formula	space group	case	method	remark	result
ZnTe	F-43m, No. 216	Cr in an interstitial position	DD-RSH-CAM	a lower state may be missing; the guest may have taken a host atom's site; spin-orbit coupling matters here, and is left out; less sure for a partly filled d or f shell; a charge may not be stable; this method missed its lab check	transition level above valence band (0/-1) 2.53 eV; transition level below conduction band (0/-1) 0.27 eV
gaseous InCl2(SMe)	-	name: dichloro(methanethiolato)indium	binary-encounter-Bethe (BEB) theory on G0W0 levels//ωB97X-D3(BJ)	not checked against measurements	total electron-impact ionization cross section at 10 eV 0.0181 Å²; total electron-impact ionization cross section at 12 eV 0.574 Å²; total electron-impact ionization cross section at 15 eV 2.98 Å²; total electron-impact ionization cross section at 20 eV 7.18 Å²; total electron-impact ionization cross section at 30 eV 12.6 Å²; total electron-impact ionization cross section at 50 eV 16.9 Å²
MoC	P-6m2, No. 187	one added atom of tungsten, on a Mo site, having kicked out the Mo atom	r²SCAN	-	Bader charge of W 1.50 e; magnetic moment of W 0 μB; relaxation volume 19.3 Å³; shortest W-C distance 2.17 Å
hcp Ru (20-21)[1-210] symmetric tilt grain boundary containing In	-	Ru substitutional site, 1.3 Å off the boundary plane, 1 solute/0.72 nm²	r²SCAN	this method missed its lab check	segregation energy from a substitutional site in bulk Ru (negative if bound) -0.54 eV
(CH3)3CNH2 on Ir(111) in the presence of preadsorbed EtCp (1.9 ligands/nm²)	-	1.61 nm² surface supercell	r²SCAN+rVV10//rev-vdW-DF2	the same calculation in rev-vdW-DF2 missed its lab check on clean surfaces	adsorption energy (negative if bound) -1.53 eV
fcc Al symmetric tilt Σ5 (310)/[001] GB with Ti solute	-	A = 1.01 nm² per solute	RPBE	the same calculation in r2SCAN missed its lab check; may depend on the cell's size	segregation energy from a substitutional site in bulk Al (negative if bound) (most stable site) -0.09 eV
cuprite (Cu2O)	-	H in an interstitial position, q = +1, point group Cs	HSE06 at r²SCAN's lattice	the structure may be metastable in r2SCAN	bond length H-O (at the defect) 0.971 Å; distance H···O (to the nearest acceptor that the defect's H faces) 2.425 Å
monoclinic HfO2 (-111) surface after fluorination (18.3 × 10¹⁴ F atoms/cm²)	-	surface F atom (bonded to 2 Hf, and to Zr of the adsorbate; 0.8 Å below the adsorbate-free surface's top heavy atom) beside intact adsorbed ZrCl4, at a coverage of 0.76/nm²	PBEsol ΔSCF on r²SCAN+rVV10 geometries	its lab check passed, but had no case like this; the surface is metastable, as it has a lower form; partly dissociated, with a bond stretched by over 18%	core-level F 1s binding energy (from the vacuum level of the adsorbate-free surface, calibrated to one measured line) 692.42 eV
5-atom Sb nanocluster on the (101) face of α-cristobalite SiO2 carrying 2.4 Me3SiO groups/nm² and 2.4 OH groups/nm²	-	not reacted with the substrate	r²SCAN+rVV10	this method missed its lab check; may include a change of the surface itself; an atom lies within the surface; the flat form isn't level	energy of the heaped or upright form less the flat-lying form -1.42 eV
C-type (bixbyite) In2O3(111) without adsorbates	-	S atom (bonded to H and C, and to In of the surface; donating an H bond to O) of intact adsorbed EtSH, at a coverage of 0.56/nm²	HSE06 ΔSCF on r²SCAN+rVV10 geometries	its lab check passed, but had no case like this; at best metastable, as a reacted form is lower	core-level S 2p3/2 binding energy (from the vacuum level of the adsorbate-free surface, calibrated to one measured line) 169.01 eV
bare monoclinic ZrO2(-111)	-	C atom (bonded to 3 H and C; one of 2 alike) of intact adsorbed ZnEt2, coverage 0.75 per nm²	r²SCAN on r²SCAN+rVV10 geometries	-	Bader charge of C (ground state) -0.01 e; Bader charge of C (with the core hole, counting its charge) -1.07 e; adsorbate's gain of Bader electrons with the core hole (which overstates the charge transfer) 0.14
GaAs	F-43m, No. 216	H interstitial at the Ga-core Lomer dislocation, Burgers vector 1/2⟨110⟩, line along ⟨110⟩, glide plane (001), core structure: 5/7 ring, one defect per 16.0 Å of line	HSE06 on r²SCAN geometries	the same calculation in r2SCAN missed its lab check in Si; includes the potential of a charged line, which depends on the cell; the crystal between the cell's cores is strongly sheared	binding energy to the dislocation (positive if they attract, charge +1) 1.62 eV
reaction Ni(EtCp)2(g) + 28 N2O(g) → Ni(s) + 14 CO2(g) + 9 H2(g) + 28 N2(g)	-	-	ωB97M(2) with measured sublimation enthalpies	the same calculation in ωB97M-V missed its lab check	reaction enthalpy at 298 K -82.23 eV
amorphous Y2Si2O7	-	one Ne atom, at one cell's lowest site, centred 2.5 Å from the nearest atom of the undisturbed glass, closest contact Ne to O 2.59 Å, at rest	r²SCAN+rVV10	a learned potential made the glass	harmonic wavenumber of the guest with the glass held still (highest mode) 200 cm-1; harmonic wavenumber of the guest with the glass held still (2nd highest mode) 150 cm-1; harmonic wavenumber of the guest with the glass held still (3rd highest mode) 90 cm-1
Ga(C2H5)2Cl + HCl → Ga(C2H5)Cl2 + C2H6 (gas-phase protonolysis)	-	-	ωB97M-V//ωB97X-D3(BJ)	this method missed its lab check on activation energies	activation enthalpy at 298 K (from separated reactants, singlet path) 34.9 kJ/mol
amorphous InGaZn4O7 with an amorphous Al2O3 overlayer	-	In atom (bonded to 6 O at 2.04 to 2.25 Å; 2.6 Å from the defect's centre; 2.0 Å into the amorphous InGaZn4O7 from the interface) at interstitial H (charge +1; 2.1 Å into the amorphous InGaZn4O7 from the interface) in a stack	PBEsol ΔSCF on HSE06 geometries	atoms' shifts narrowly missed their lab check; one small model of the interface	core-level In 3d binding-energy shift (relative to the same atom without the defect) 0.42 eV; initial-state part of the In 3d shift (relative to the same atom without the defect) 0.41 eV; final-state (screening) part of the In 3d shift (relative to the same atom without the defect) 0.01 eV
AlN	P6_3mc, No. 186	phosphorus on the nitrogen sublattice at a threading mixed dislocation with b = 1/3⟨11-23⟩, Burgers vector b = 1/3⟨11-23⟩, ξ ∥ [0001], glide plane (1-100), most stable core structure found, defect spacing of 10.0 Å along the dislocation line	r²SCAN	this method missed its lab check in Si; may not be converged with the cell's size	binding energy to the dislocation (positive if they attract, charge 0) 2.81 eV; binding energy to the dislocation (positive if they attract, charge +1) 4.27 eV
reaction Sc(Me-amd)Cp2* → ScCp2* + Me-amd* on Al/Sc-terminated Al3Sc(111) precovered with 10.3 Sc per nm²	-	2.03 nm² cell, Me-amd: N,N'-dimethylacetamidinate	optB88-vdW//rev-vdW-DF2	the same calculation in rev-vdW-DF2 missed its lab check on clean surfaces' barriers; the barrier may be far too high, as the path may not begin at the reactant's lowest pose	energy of the transition state relative to the gas-phase reactant -3.14 eV
clean anatase TiO2(101) surface	-	surface Ti atom (bonded to 5 O, and to I of the adsorbate; 0.8 Å below the adsorbate-free surface's top heavy atom) beside reacted SiH2I2 (split into H2ISi (on O and Ti) and I (on Ti)), at a coverage of 0.86/nm²	r²SCAN ΔSCF on r²SCAN+rVV10 geometries	its lab check passed, but had no case like this; other products may be lower; less sure for a transition metal in a compound	initial-state part of the Ti 2p3/2 shift (relative to the substrate's own line) -0.33 eV
amorphous indium gallium zinc oxide with an atomic ratio of In:Ga:Zn = 1:4:1	-	Ga atom (bonded to 5 O at 1.86 to 2.09 Å), non-defective cell, melt-quench realization 7	r²SCAN	such values missed their lab check; a learned potential made the glass	quadrupole coupling C_Q of ⁷¹Ga -9.9 MHz; field-gradient asymmetry η 0.32
clean α-Al2O3(1-102) surface	-	N atom (bonded to 2 H and C, and to Al of the surface; donating an H bond to O) of intact adsorbed aniline, at a coverage of 0.82/nm²	r²SCAN+rVV10	-	shortest bond length N-H 1.02 Å; longest bond length N-H 1.03 Å; bond length N-C 1.44 Å; bond length N-Al (to the surface) 2.06 Å; hydrogen-bond length from H to its acceptor (donated to O) 1.95 Å; height above the adsorbate-free surface's top heavy atom 1.6 Å
C_O+H near the a-SiO2/a-InGaZnO4 interface (model 2)	-	a-SiO2 side of interface 1, d = 1.7 Å	HSE	one site in one model; shallow levels aren't counted; the passivant doesn't stay bonded at the defect; a nearby site is lower; a lower state of another sort isn't counted; includes a wider rearrangement of the stack; a more oxidized form may be more stable	stable charge with the Fermi level at the VBM of amorphous InGaZnO4 5 e
amorphous indium-gallium oxide (1:1 In:Ga)	-	In atom (bonded to 5 O; 2.95 Å from the defect) at interstitial H (charge +1; as a hydroxyl; nearest metals Ga at 2.4 Å, In at 2.6 Å, In at 2.6 Å, In at 2.7 Å and In at 2.9 Å)	r²SCAN	such values missed their lab check, which had only other elements; a learned potential made the glass	quadrupole coupling C_Q of ¹¹⁵In 287 MHz; field-gradient asymmetry η 0.69
MgO	Fm-3m, No. 225	substitutional Sc impurity at the Mg site complexed with a substitutional B impurity at the Mg site, q = -1, point group Cs	RPBE at r²SCAN's lattice	-	bond length B-O (at the defect) 1.400 Å
SiO2 on Si0.75Ge0.25(001) biaxially strained to the Si lattice constant	-	Si atom (bonded to 1 H at 1.48 Å, 2 O at 1.64 to 1.65 Å and 1 Si at 2.31 Å; bonded to the added H; 0.2 Å into the Si0.75Ge0.25 from the interface) at interstitial H (charge 0; spin moment 1 μB; 0.6 Å into the amorphous SiO2 from the interface) in a stack	HSE06 ΔSCF	atoms' shifts narrowly missed their lab check; one small model of the interface; the alloy is an ordered stand-in; the mean of any spin-split line; includes a wider rearrangement of the stack; the frozen core made Si's shifts 12% too large in test molecules	core-level Si 2p binding-energy shift (relative to the same atom without the defect) -0.26 eV
Ti substituting for Si at the Σ3 (112)[1-10] symmetric tilt boundary in fluorite CoSi2	-	A = 1.04 nm² per solute	RPBE	not checked against measurements; the fracture surfaces are metastable	Rice-Wang change in the work of separation per solute atom (negative if embrittling) (solute at its most stable site on either fracture surface) -0.46 eV
SiHCl2 adsorbed on Ni/Si-terminated NiSi(111) precovered with 1.9 (EtCp) per nm²	-	1.54 nm² cell	optB88-vdW//rev-vdW-DF2	the same calculation in rev-vdW-DF2 missed its lab check on clean surfaces	formation energy (against HCl(g), SiH4(g) and H2(g)) -2.93 eV
aqueous-phase scission of the silicon–oxygen bond in SiF3-OSiH3 (a molecular model for SiO2) by the OH⁻ ion	-	+1 explicit H2O, [etchant] = 1 M, associative route	LC-ωPBE-D3(BJ)/SMD//B3LYP-D4	this method missed its lab check; with so few waters the barrier may be far off	Gibbs energy barrier at 25 °C (largest rise from the reactants or any minimum reached first) 89.8 kJ/mol; log10 of the Eyring rate per bond in s⁻¹ (25 °C, 1 mol/L of etchant) -2.9
beta-Ga2O3 (010) (clean surface)	-	surface Ga atom (bonded to 3 O, and to O of the adsorbate; 0.1 Å below the adsorbate-free surface's top heavy atom) beside intact adsorbed EtOH, at a coverage of 0.73/nm²	PBEsol ΔSCF on r²SCAN+rVV10 geometries	its lab check passed, but had no case like this; the surface is metastable, as it has a lower form; its calibration, in a metal, may not carry over	core-level Ga 2p3/2 binding energy (from the vacuum level of the adsorbate-free surface, calibrated to one measured line) 1122.79 eV
Ge(100)-(2×1), with one OH and one H on each dimer, and every OH on the same side of the row	-	etch step (*Ge)2(*GeH)Ge(OH) + HF(g) + H2O(g) → (*Ge)2GeF(OH) + *GeH2 + H2O(g) (HF breaking the Ge-Ge dimer bond, with H2O as the proton's relay), at the Ge that starts bonded to O at 1.80, Ge at 2.44, Ge at 2.45 and Ge at 2.51 Å, whose 2.51 Å bond breaks, 1.28 nm² cell	r²SCAN+rVV10	-	Ge-F distance at the transition state (a bond that the reaction forms) 2.17 Å; O-H distance at the transition state (a bond that the reaction forms) 1.39 Å; Ge-H distance at the transition state (a bond that the reaction forms) 2.30 Å; F-H distance at the transition state (a bond that the reaction breaks) 1.02 Å; O-H distance at the transition state (a bond that the reaction breaks) 1.00 Å; Ge-Ge distance at the transition state (a bond that the reaction breaks) 3.49 Å
Si3N4(0001) (β phase, NH2: 6.0 nm⁻², NH: 6.0 nm⁻²)	-	O atom (in a molecule with no bond to the surface; bonded to C and Si; accepting an H bond from N; one of 3 alike) of intact adsorbed SiPh(OMe)3, at a coverage of 0.67/nm²	r²SCAN+rVV10	-	bond length O-C 1.42 Å; bond length O-Si 1.63 Å; hydrogen-bond length from H to its acceptor (accepted from N) 2.07 Å; height above the adsorbate-free surface's top heavy atom 2.5 Å
CaMgSi2O6 glass	-	reaction Si-O + NH3 → Si-NH2 + H-O of one molecule with one Si-O bond, one site selected for a low-lying product, d(Si–O) = 1.65 Å, attacked Si with 4 O neighbors, leaving O with 1 Si and 2 Mg, ∠ at O = 113° and 125° from this bond	r²SCAN+rVV10	this method missed its lab check on reaction energies; a learned potential made the glass; other bonds change too; the search is unsure in glasses with a metal	reaction energy (from the free gas and the empty glass, negative if favourable) -0.10 eV